the Pmmn Cu₃Ge (100)/P2₁/c LaVO₄ (011) interface was studied in r2SCAN+rVV10 with HSE06 band edges (remark: this method failed a lab check: a barrier's change between two metals on one substrate), where its electron Schottky barrier equals 1.00 eV and its hole Schottky barrier equals 4.12 eV.
Within r2SCAN with HSE06 band edges, a Pt/Ga₂AsP (001) Schottky contact (remark: this method failed a lab check: a barrier's change between two contacts on one III–V crystal; this method failed a lab check: a barrier's change between two nitrides or other such compounds on Si or Ge) is found to have an electron Schottky barrier of 1.23 eV and a hole Schottky barrier of 0.58 eV.
Within r2SCAN+rVV10 with HSE06 band edges, the R3̄m PtCoO₂ (0001)/Pnma SrCaSn (001) interface (remark: this method failed a lab check: a barrier's change between two metals on one substrate) is found to have an electron Schottky barrier of 0.41 eV and a hole Schottky barrier of 0.20 eV.
Within r2SCAN+rVV10 with HSE06 band edges, the Pnma Ir₂Si (010)/P2₁/c TaON (100) interface (remark: this method failed a lab check: a barrier's change between two metals on one substrate) is found to have an electron Schottky barrier of 0.36 eV and a hole Schottky barrier of 2.72 eV.
Pm-3m LaCd(100) on R-3m CuCrO2(1-102) was studied in r2SCAN+rVV10 with HSE06 band edges (remark: this method failed a lab check: a barrier's change between two metals on one substrate), where its electron Schottky barrier equals 1.18 eV and its hole Schottky barrier equals 2.08 eV.
Within r2SCAN+rVV10 with HSE06 band edges, the I4/mcm V₅Si₃ (110)/Pnma GeS (100) interface (remark: this method failed a lab check: a barrier's change between two metals on one substrate) is found to have an electron Schottky barrier of 0.93 eV and a hole Schottky barrier of 0.76 eV.
Within r2SCAN+rVV10 with HSE06 band edges, the Pnnm NiSb₂ (110)/Pmc2₁ InGaN₂ (010) [wurtzite (10-10)] interface (remark: this method failed a lab check: a barrier's change between two metals on one substrate) is found to have an electron Schottky barrier of 0.11 eV and a hole Schottky barrier of 1.49 eV.
Within r2SCAN+rVV10 with HSE06 band edges, Ir (111)/corundum-structured In₂O₃ (0001) is found to have an electron Schottky barrier of 0.35 eV.
C in place of N at the interface of TiN(111) on GaN(10-10) (3.03×10¹⁴ per cm²) was studied in HSE06 (remark: a lone dopant may differ; an idealized interface; the same calculation in r2SCAN failed its lab check on Si and Ge), where its barrier height for electrons (Φ_B,n) equals 1.15 eV and its SBH for holes equals 2.05 eV.
the P6₃/mmc AlTi₄N₃ (0001)/P4̄m2 InGaP₂ (100) [zincblende (110)] interface was studied in r2SCAN+rVV10 with HSE06 band edges (remark: this method failed a lab check: a barrier's change between two metals on one substrate), where its electron Schottky barrier equals 0.62 eV and its hole Schottky barrier equals 1.16 eV.
P42/mnm RuO2(110) on Fm-3m MgSe(100) was studied in r2SCAN+rVV10 with HSE06 band edges (remark: this method failed a lab check: a barrier's change between two metals on one substrate), where its electron Schottky barrier equals 1.53 eV and its hole Schottky barrier equals 1.01 eV.
the Pmmn CuTe (001)/P2₁/c NdCuS₂ (011) interface was studied in r2SCAN+rVV10 with HSE06 band edges (remark: this method failed a lab check: a barrier's change between two metals on one substrate; 4f levels left out), where its electron Schottky barrier equals 1.43 eV and its hole Schottky barrier equals 0.64 eV.
ScGa2 on AlGaN2(10-10) was studied in r2SCAN with HSE06 band edges (remark: this method failed its lab check), where its electron Schottky barrier equals 1.80 eV and its hole Schottky barrier equals 2.39 eV.
Within r2SCAN+rVV10 with HSE06 band edges, the Pm3̄m SrHg (110)/F4̄3m AlAs (110) interface (remark: this method failed a lab check: a barrier's change between two metals on one substrate) is found to have an electron Schottky barrier of 0.84 eV and a hole Schottky barrier of 1.14 eV.
HfGe2 on CdSe(0001) was studied in r2SCAN with HSE06 band edges (remark: this method failed a lab check: a barrier's change between two contacts on one III–V crystal; this method failed a lab check: a barrier's change between two nitrides or other such compounds on Si or Ge), where its electron Schottky barrier equals -0.60 eV and its hole Schottky barrier equals 2.01 eV.
the Fd3̄m LiGa (100)/Pnma Sr₃GeO (010) interface was studied in r2SCAN+rVV10 with HSE06 band edges (remark: this method failed a lab check: a barrier's change between two metals on one substrate), where its electron Schottky barrier equals 0.79 eV and its hole Schottky barrier equals -0.13 eV.
amorphous Ga0.9La0.1O1.09N0.27 on 4H-SiC was studied in r2SCAN with hybrid band edges (remark: a learned potential made the glass; this method failed a lab check: barrier for electrons), where its electron barrier from 4H-SiC into Ga₀.₉La₀.₁O₁.₀₉N₀.₂₇ equals -0.74 eV.
Within r2SCAN+rVV10 with HSE06 band edges, the Fm3̄m La (110)/Pnma Sr₃SiO (100) interface (remark: this method failed a lab check: a barrier's change between two metals on one substrate) is found to have an electron Schottky barrier of 0.56 eV and a hole Schottky barrier of 0.12 eV.
Within r2SCAN with hybrid band edges, the 4H-SiC–Ge₀.₅Si₀.₅O₁.₂₂N₀.₅₂ interface (remark: a learned potential made the glass; this method failed a lab check: barrier for electrons) is found to have an electron barrier from 4H-SiC into Ge₀.₅Si₀.₅O₁.₂₂N₀.₅₂ of 0.963 eV.
Cu (001)/LaScO₃ (100) was studied in r2SCAN+rVV10 with HSE06 band edges, where its electron Schottky barrier equals 2.29 eV.
the Fm3̄m HoTe (100)/Pmc2₁ ScAlN₂ (010) [wurtzite (10-10)] interface was studied in r2SCAN+rVV10 with HSE06 band edges (remark: this method failed a lab check: a barrier's change between two metals on one substrate; 4f levels left out), where its electron Schottky barrier equals 1.14 eV and its hole Schottky barrier equals 3.06 eV.
a SrSi/β-Ga₂O₃ (100) Schottky contact was studied in r2SCAN with HSE06 band edges (remark: this method failed its lab check), where its electron Schottky barrier equals -0.09 eV and its hole Schottky barrier equals 4.28 eV.
Within r2SCAN+rVV10 with HSE06 band edges, Sr (001)/diamond-structured C (111) is found to have an electron Schottky barrier of 3.58 eV.
the P6/mmm SrPd₅ (101̄0)/I4̄2m Cu₂ZnGeSe₄ (001) interface was studied in r2SCAN+rVV10 with HSE06 band edges (remark: this method failed a lab check: a barrier's change between two metals on one substrate), where its electron Schottky barrier equals 0.11 eV and its hole Schottky barrier equals 0.68 eV.